Calculated properties

- alpha-Al2O3 (R-3c), Ga on Al's site next to interstitial Cu, charge 0, spin 1/2, about C3 symmetry, nucleus: Al with 6 O at 1.87 to 1.95 Å and 1 Cu at 2.28 Å, 4.37 Å from the atom with the most spin: DD-PBE0 on HSE06 geometries (remark: this charge is never the stable one) ²⁷Al quadrupolar coupling constant -2.79 MHz, Voronoi spin population of the atom 0.002 electrons
- w-AlN, Zn_{Al}–V_{N} complex, charge +1, spin 1/2, about Cs symmetry, nucleus: Al with 3 N at 1.84 to 1.85 Å, with the most spin, mean of 2 alike: r2SCAN on HSE06 geometries ²⁷Al quadrupolar coupling constant 21.2 MHz, Voronoi spin population of the atom 0.214 electrons